formula, system, functional, remark, s-orbital spin population in the atom's PAW sphere [electrons], p-electron spin moment of the atom within its PAW sphere [electrons]
amorphous phase of In-Ga-Zn-O with 2:1:2 cation stoichiometry, "O atom (neighbours Zn at 1.99 Å (which has 4 O), Zn at 1.99 Å (4 O), In at 2.16 Å (5 O), In at 2.26 Å (6 O); 2.7 Å from the defect) at interstitial H (charge 0; as H on metal; nearest metals Zn at 1.7 Å, In at 2.0 Å, Zn at 3.1 Å, In at 3.2 Å and Ga at 3.3 Å)", HSE06 on r²SCAN geometries, a learned potential made the glass; the structure isn't a minimum in HSE06; this form is never the stable one in HSE06, 0.003, 0.071